Within HSE06 on r2SCAN geometries, an O atom (bonded to 2 In and 1 Zn; 2.52 Å from the defect) at interstitial H (charge -1; as a hydroxyl; nearest metals Zn at 2.4 Å, Ga at 2.5 Å, In at 2.6 Å, In at 2.7 Å and Zn at 3.0 Å) in non-crystalline InGaZnO4 formed by cooling at 3 kelvin per picosecond (remark: such values missed their lab check; a learned potential made the glass; it may ionize in a larger cell; metals trap two of the electrons, and in HSE06 such forms are almost never as stable as charge +1; includes a lasting rearrangement of the glass) is found to have a ¹⁷O quadrupole coupling constant (C_Q) of 4.43 MHz.